Computed values

Crystal  System  Method  Remark  Local s spin magnetization inside the PAW sphere [electrons]  p contribution to the atom's net spin in its projector augmented-wave (PAW) sphere [electrons]  net spin of d character in the atom's projector augmented-wave sphere [electrons]
amorphous InGaZnO4  Zn atom (neighbours O at 1.94, 1.95, 1.95 and 2.22 Å; nearest metal In at 2.92 Å; 4.21 Å from the defect) at an O vacancy (charge +1; the missing O was bonded to 2 Ga and 2 Zn; nearest metals Ga at 1.6 Å, Zn at 1.9 Å, Zn at 2.4 Å, Ga at 2.4 Å and Zn at 3.5 Å)  r²SCAN  a learned potential made the glass; this form is never the stable one in HSE06  0.003  0.003  0.001